Compound, Space group, Case, Theory, Remark, Result
MoCrTi2C4, P-1, "Ti(Cr)^0 defect, 32-site supercell", r²SCAN+rVV10, -, density of states within about 0.4 eV of the Fermi level 0.289 states/eV per atom; spin polarisation near the Fermi level -4.19 %; net spin moment of the cell 2.102 μB; largest spin moment on one atom 2.039 μB
FeCo2Si2, Pmma, -, OFR2, -, density of states within about 0.4 eV of the Fermi level 0.681 states/eV per atom; spin polarisation near the Fermi level -23.45 %; largest spin moment on one atom 2.073 μB
Al4Ag6Y, P-6m2, "V(Al)^0 defect (10-fold site), 33-site supercell", DFT (r2SCAN), -, density of states within about 0.4 eV of the Fermi level 0.382 states/eV per atom
Zn6CuV, P4/mmm, "Zn(V)^0 defect, 32-site supercell", hybrid DFT (HSE06), -, density of states within about 0.4 eV of the Fermi level 0.244 states/eV per atom; spin polarisation near the Fermi level 9.43 %; net spin moment of the cell 6.617 μB; largest spin moment on one atom 2.312 μB
Ni2CoMoSi5, I-4m2, "Re(Mo) defect, 1/5 substitution", rev-vdW-DF2, -, density of states within about 0.4 eV of the Fermi level 0.466 states/eV per atom
Ir3Ru3W2, P-6m2, "W(Ru)^0 defect, 24-site supercell", DFT (r2SCAN), -, density of states within about 0.4 eV of the Fermi level 0.588 states/eV per atom
Zn9AgIr2, P4/mmm, "Cd(Zn) defect (site 1 of 4), 1/36 substitution", TASK, -, density of states within about 0.4 eV of the Fermi level 0.257 states/eV per atom
Pd3Mg2Sb, P-3m1, "Pd(Mg)^0 defect (site 1 of 3), 36-site supercell", vdW-DF2, -, density of states within about 0.4 eV of the Fermi level 0.363 states/eV per atom
BaAg2, Cmmm, "In substituting for Ag, 1 in 16", DFT (PBEsol), -, density of states within about 0.4 eV of the Fermi level 0.486 states/eV per atom
Mg5Ga2, C2/c, -, AM05, -, density of states within about 0.4 eV of the Fermi level 0.329 states/eV per atom
SnZnSr, P63/mmc, "Mg(Zn) defect, 1/8 substitution", DFT (PBEsol), -, density of states within about 0.4 eV of the Fermi level 0.249 states/eV per atom
MgLa2Cu3Zn4, P-4m2, "neutral Cu vacancy (8-fold site), 30-atom cell", DFT (r2SCAN), "doubtful: the cells may differ in a second way, such as a distortion that only some of them made, so their differences needn't come from the stated change", density of states within about 0.4 eV of the Fermi level 0.666 states/eV per atom
HfTaC2, R-3m, "W substituting for Ta, 1 in 7", rev-vdW-DF2, -, density of states within about 0.4 eV of the Fermi level 0.279 states/eV per atom
Cu2CaO3, Pmmn, "H(O) defect (4-fold site), H doping level: 16.7%", DFT (r2SCAN), -, density of states within about 0.4 eV of the Fermi level 0.215 states/eV per atom
ScBa2P2, C2/c, "N(i)^0 defect, 30-site supercell", r²SCAN+SOC, -, density of states within about 0.4 eV of the Fermi level 0.557 states/eV per atom
Zn4CaSi3, P4/mmm, -, PBEsol+D3(BJ), -, density of states within about 0.4 eV of the Fermi level 0.203 states/eV per atom